Simulation summary

tetragonal MgGaAlTe4 (I-4) was studied in HSE06, where its calculated lowest direct bandgap equals 2.55 eV.